Simulation summary

At the DFT (PBEsol) level, YMg2Cu9 (space group P63/mmc, No. 194) (r2SCAN structure) shows an areal ballistic conductance for transport normal to the (0001) plane of 0.751 ×10¹⁵ S/m², an areal ballistic conductance for transport normal to the (10-10) plane of 0.422 ×10¹⁵ S/m², an areal ballistic conductance for transport normal to the (11-20) plane of 0.435 ×10¹⁵ S/m² and an areal ballistic conductance for transport normal to the (10-11) plane of 0.461 ×10¹⁵ S/m².